{"compound": "As5 Ru1 Si2 Sn1", "space_group": "Pca2_1, #29", "method": "r2SCAN+rVV10", "formation energy per atom [eV per atom]": -0.14}